* free-standing (001) slab of tetragonal (P42/nmc) Hf$_{0.5}$Zr$_{0.5}$O$_{2}$ with 6 cation layers, indexed on a 3.6 × 3.6 × 5.2 Å cell, Hf and Zr in alternate planes, with 1 × (O replaced by NH) on each face per 26 Å² cell: r²SCAN+rVV10 (remark: not checked against measurements; sensitive to the arrangement of H; the k-mesh can miss a band edge) E$_{vac}$ − E$_{VBM}$ averaged over both surfaces 5.80 eV, mean of the top- and bottom-surface EAs 2.58 eV, calculated band gap (counting any surface states) 3.2 eV
* Cu2O(100) with 5.6 bridging OH per nm² (a model of copper's native oxide), reaction O-H* + Mo(MeCp)(CO)2(NO) → O-Mo(CO)2(NO)* + MeCpH (Mo(MeCp)(CO)2(NO) = dicarbonyl(methylcyclopentadienyl)(nitrosyl)molybdenum), 1.43 nm² cell, gas at 10 Pa: transition-state theory on r²SCAN+rVV10 (remark: not checked against measurements) −k$_{B}$ d ln k$_{des}$/d(1/T) of the gaseous product at 250 °C 0.56 eV, log10 of the attempt frequency for desorption of the volatile product in s⁻¹ at 250 °C 18.2, decadic logarithm of the rate constant for release of the gaseous product from the surface in s⁻¹ at 250 °C 12.8